According to r²SCAN, Mg6Ca6Ba in Immm has a spectral width of the hyperbolic regime of 0.00 eV and a mean imaginary part of the interband dielectric function from 800 to 2500 nm of 27. According to r²SCAN, HfCoAs2 in P4/nmm has a spectral width of the hyperbolic regime of 0.00 eV and a mean imaginary part of the interband dielectric function from 800 to 2500 nm of 43. According to r²SCAN, Al2Cu3Mg in P4/mmm has a spectral width of the hyperbolic regime of 0.00 eV and a mean imaginary part of the interband dielectric function from 800 to 2500 nm of 32. At the r²SCAN level, InAgCa3 in Cmcm shows a spectral width of the hyperbolic regime of 0.00 eV and a mean imaginary part of the interband dielectric function from 800 to 2500 nm of 29. At the r2SCAN+rVV10 level, HgBiSb in C2/m shows a spectral width of the hyperbolic regime of 0.00 eV and a mean imaginary part of the interband dielectric function from 800 to 2500 nm of 88. At the r²SCAN level, BaSrMgZn in P4mm shows a spectral width of the hyperbolic regime of 0.00 eV and a mean imaginary part of the interband dielectric function from 800 to 2500 nm of 32. At the r2SCAN+rVV10 level, ScY3La2Te6 in C2/m shows a spectral width of the hyperbolic regime of 0.00 eV and a mean imaginary part of the interband dielectric function from 800 to 2500 nm of 7.2. According to r²SCAN, La3Mg7Ir4 in C2/m has a spectral width of the hyperbolic regime of 0.00 eV and a mean imaginary part of the interband dielectric function from 800 to 2500 nm of 44. According to r²SCAN, Ga2Au4CuSr in R-3m has a spectral width of the hyperbolic regime of 0.20 eV and a mean imaginary part of the interband dielectric function from 800 to 2500 nm of 30. According to r²SCAN, GaCuY in P-6m2 has a spectral width of the hyperbolic regime of 0.00 eV and a mean imaginary part of the interband dielectric function from 800 to 2500 nm of 28. According to r²SCAN, ordered CaGa0.25Al0.75 in Pmm2 has a spectral width of the hyperbolic regime of 0.54 eV and a mean imaginary part of the interband dielectric function from 800 to 2500 nm of 20. At the r²SCAN level, Au4Nb in I4/mmm shows a spectral width of the hyperbolic regime of 0.00 eV and a mean imaginary part of the interband dielectric function from 800 to 2500 nm of 38. According to r²SCAN, Sn2AgRhLa in P4/nmm has a spectral width of the hyperbolic regime of 0.00 eV and a mean imaginary part of the interband dielectric function from 800 to 2500 nm of 27. According to r²SCAN, InPd in C2/m has a spectral width of the hyperbolic regime of 0.00 eV and a mean imaginary part of the interband dielectric function from 800 to 2500 nm of 33. At the r²SCAN level, Sn3Rh4Ca2 in Cmce shows a spectral width of the hyperbolic regime of 0.00 eV and a mean imaginary part of the interband dielectric function from 800 to 2500 nm of 46. At the r2SCAN+rVV10 level, IrNi2Te6 in C2/m shows a spectral width of the hyperbolic regime of 0.00 eV and a mean imaginary part of the interband dielectric function from 800 to 2500 nm of 42. At the r²SCAN level, PdNi2Sb6 in P-31m shows a spectral width of the hyperbolic regime of 0.00 eV and a mean imaginary part of the interband dielectric function from 800 to 2500 nm of 45. According to r²SCAN, LaPt2O4 in I41/a has a spectral width of the hyperbolic regime of 0.80 eV and a mean imaginary part of the interband dielectric function from 800 to 2500 nm of 6.2. At the r²SCAN level, IrRhY2 in P4/mmm shows a spectral width of the hyperbolic regime of 0.00 eV and a mean imaginary part of the interband dielectric function from 800 to 2500 nm of 38. At the r²SCAN level, LaMg9Pd3 in C2/m shows a spectral width of the hyperbolic regime of 0.00 eV and a mean imaginary part of the interband dielectric function from 800 to 2500 nm of 53. According to r²SCAN, Sn2AgMg in P4/mmm has a spectral width of the hyperbolic regime of 0.00 eV and a mean imaginary part of the interband dielectric function from 800 to 2500 nm of 44. At the r²SCAN level, ZnAg3Y2 in Fmmm shows a spectral width of the hyperbolic regime of 0.00 eV and a mean imaginary part of the interband dielectric function from 800 to 2500 nm of 38. At the r²SCAN level, Pt2GaBi in P21/m shows a spectral width of the hyperbolic regime of 0.00 eV and a mean imaginary part of the interband dielectric function from 800 to 2500 nm of 44. At the r²SCAN level, Al2Sc in Cmmm shows a spectral width of the hyperbolic regime of 0.00 eV and a mean imaginary part of the interband dielectric function from 800 to 2500 nm of 40.